| Formula | Case | Method | Remark | Result |
|---|---|---|---|---|
| initially bare Cu(111), after adsorbing 18.2 Br per nm² | 0.66 nm² cell | r²SCAN+rVV10 | a rebuilt layer, which a real surface needn't reach | mean Bader charge before the modification (surface Cu bonded to 2 Br of the added atoms) -0.03 e; mean Bader charge after the modification (surface Cu bonded to 2 Br of the added atoms) 0.27 e; mean length of the intact back bonds to Cu before the modification (surface Cu bonded to 2 Br of the added atoms) 2.511 Å; mean length of the intact back bonds to Cu after the modification (surface Cu bonded to 2 Br of the added atoms) 2.538 Å |
| surface-hydroxylated m-HfO2(001) having 7.6 bridging hydroxyls (OH) per nm² and then taking up 1.9 HCl/nm² | 1.05 nm² cell | r²SCAN+rVV10 | - | mean Bader charge before the modification (surface O bonded to 1 H of the added atoms) -1.28 e; mean Bader charge after the modification (surface O bonded to 1 H of the added atoms) -1.30 e; mean length of the intact back bonds to Hf before the modification (surface O bonded to 1 H of the added atoms) 1.985 Å; mean length of the intact back bonds to Hf after the modification (surface O bonded to 1 H of the added atoms) 2.129 Å |
| Si0.5Ge0.5(100)-(2×1) surface with one H on each dimer atom, after I has replaced 0.8 H per nm² | 1.23 nm² cell | r²SCAN+rVV10 | one random arrangement of the alloy | mean Bader charge before the modification (surface Ge bonded to 1 I of the added atoms) 0.24 e; mean Bader charge after the modification (surface Ge bonded to 1 I of the added atoms) 0.17 e; mean length of the intact back bonds to Ge, Si before the modification (surface Ge bonded to 1 I of the added atoms) 2.446 Å; mean length of the intact back bonds to Ge, Si after the modification (surface Ge bonded to 1 I of the added atoms) 2.450 Å |
| Ir(111), with a quarter layer of O in fcc hollows (2×2), after adsorbing 7.9 Cl per nm² | 1.02 nm² cell | r²SCAN+rVV10 | - | mean Bader charge before the modification (surface Ir bonded to 1 Cl of the added atoms) 0.16 e; mean Bader charge after the modification (surface Ir bonded to 1 Cl of the added atoms) 0.34 e; mean length of the intact back bonds to Ir, O before the modification (surface Ir bonded to 1 Cl of the added atoms) 2.664 Å; mean length of the intact back bonds to Ir, O after the modification (surface Ir bonded to 1 Cl of the added atoms) 2.657 Å |